Simulation summary

gas-phase dissociative ionization e⁻ + Ir(hfac)(cod) → Ir(cod)⁺ + hfac + 2 e⁻, cod: 1,5-cyclooctadiene, hfac: hexafluoroacetylacetonato | ωB97M-V//ωB97X-D3(BJ) (remark: not checked against measurements) | thermochemical threshold at 0 K 11.30 eV
Al2O3(0001) (α phase, clean surface), ordered monolayer of the amine C12H27N (R-NH2 → RNH2*, R = dodecyl), grafting density 3.41 molecules/nm², 2 per simulation cell | BEEF-vdW on rev-vdW-DF2 geometries (remark: this kind of calculation missed its lab check; such changes were mostly too negative) | work function change upon coating (vacuum level shift, no band bending) -2.35 eV
gaseous CHFBr⁺, singlet, cation of: bromofluoromethyl radical | ωB97X-D3(BJ) | interatomic distance d(C-H) 1.094 Å | interatomic distance d(C-F) 1.255 Å | interatomic distance d(C-Br) 1.759 Å | Br–C–F valence angle 121 ° | Br–C–H valence angle 123 ° | F–C–H valence angle 116 °
an adatom of S on free-standing monolayer 1T-PtS2 | r²SCAN+rVV10 (remark: such values missed their lab check) | trap level Et − Ev (+/0) -0.22 eV | trap depth Ec − Et (+/0) 2.28 eV | Fermi-level position of the +1/0 charge-state transition, with the vacuum level as zero -6.90 eV | trap level Et − Ev (0/−) 2.38 eV | trap depth Ec − Et (0/−) -0.32 eV | Fermi-level position of the 0/-1 charge-state transition, with the vacuum level as zero -4.29 eV